Computed values

| formula | method | remark | work of separation [J/m²] |
|---|---|---|---|
| Co(111) [Fm-3m]/K2S(111) [Fm-3m] interface | r²SCAN+rVV10 | this method failed a lab check: work of separation | 0.41 |
| LaRh(010) [Cmcm]/Si3Ge(112) [P-4m2] [diamond structure (110)] interface | r²SCAN+rVV10 | this method failed a lab check: work of separation | 2.03 |